Computed values

Formula, System, Functional, Remark, Result
"MFM capacitor at V = 0 (film: Pca21 ZrO2 (001), both electrodes: TiN (111) with Ti termination)", "8 cation planes thick, rock-salt TiN strained to fit the film, abrupt single-domain model, polarization counted from cubic fluorite, with 1/2 O removed for each outermost cation at its top interface, polarized away from the top interface", PBEsol with a finer k-mesh on r²SCAN+rVV10 geometries, the same calculation in HSE06 missed its lab check, electron barrier (interface that the polarization points away from) 0.69 eV; electron barrier (interface that the polarization points toward) 0.55 eV; hole barrier (interface that the polarization points away from) 3.19 eV; hole barrier (interface that the polarization points toward) 3.33 eV
zinc-blende GaAs, "Rh atom occupying a Ga lattice site, energetically preferred configuration in each charge state", DD-r²SCAN, -, "isotropic principal value of the elastic dipole (positive if it expands the crystal) (charge -1, Fermi level at the valence band top) -0.2 eV"
gas-phase reaction SiF4 + HN(CH3)2 → SiF3N(CH3)2 + HF, -, transition-state theory with Eckart tunneling on PW6B95-D3(BJ)//ωB97X-D3(BJ), the same calculation in ωB97M-V missed its lab check on rates, "log10 of the rate constant in cm³ molecule⁻¹ s⁻¹ (100 °C, high-pressure limit) -26.8; log10 of the rate constant in cm³ molecule⁻¹ s⁻¹ (200 °C, high-pressure limit) -24.1; log10 of the rate constant in cm³ molecule⁻¹ s⁻¹ (300 °C, high-pressure limit) -22.3; log10 of the rate constant in cm³ molecule⁻¹ s⁻¹ (400 °C, high-pressure limit) -21.0"
monoclinic β-Ga2O3 (C2/m) with 1.67% of the Ga atoms replaced by Lu (6.3×10²⁰ cm⁻³), "periodic supercell, dopant charge state q = 0, site next to 6 O, undoped r2SCAN cell parameters, SOC not included", LAK on r²SCAN geometries, the same calculation in HSE06 missed its lab check, calculated change in the band gap on doping (between the host-like band edges) 0.064 eV
gas-phase ion-pair formation e⁻ + S(OH)(OtBu) → S(OH)⁻ + OtBu⁺ (rearranged) + e⁻, -, r²SCAN-D4//ωB97X-D3(BJ), not checked against measurements, thermochemical threshold energy at 0 K 7.10 eV
α-cristobalite SiO2(101) with a surface Cl concentration of 4.9 × 10¹⁴ atoms/cm², "etch step (*O)2SiCl2 + HF(g) → (*O)SiCl2F + *OH (HF breaking the Si-O back bond; once the site has reacted with 1 HCl), lateral cell size: 1.63 nm²", HSE06-D3(BJ)//r²SCAN+rVV10, -, "calculated gap of the thin slab with its surface states (before the step) 7.39 eV; highest occupied level of the slab (before the step, relative to vacuum) -8.96 eV; lowest unoccupied level of the slab (before the step, relative to vacuum) -1.57 eV; calculated gap of the thin slab with its surface states (at the transition state) 7.34 eV; calculated gap of the thin slab with its surface states (with the products adsorbed) 7.38 eV"
reaction Mo(PhEt)2* → Mo(cyclo[C(CHCH3)CHCHCHCHCH])(PhEt)* + H* on Mo(110) precovered with 9.1 CO per nm², "1.75 nm² cell, PhEt: ethylbenzene", harmonic transition-state theory on r²SCAN+rVV10//rev-vdW-DF2, "the same calculation in rev-vdW-DF2 missed its lab check on clean surfaces' barriers; any barrier to entering the layer is left out; may be too fast, as any rise to the separated fragments isn't counted", "log10 of the reaction probability per collision from the gas (300 °C, if the layer doesn't block it) 0.0"
gas-phase reaction SiCl(CH3)3 + HBr → SiBrCl(CH3)2 + CH4, -, transition-state theory with Eckart tunneling on ωB97M-V//ωB97X-D3(BJ), this method missed its lab check on rates, "log10 of the reaction probability per collision (100 °C, high-pressure limit) -24.4; log10 of the reaction probability per collision (200 °C, high-pressure limit) -20.1; log10 of the reaction probability per collision (300 °C, high-pressure limit) -17.3; log10 of the reaction probability per collision (400 °C, high-pressure limit) -15.4"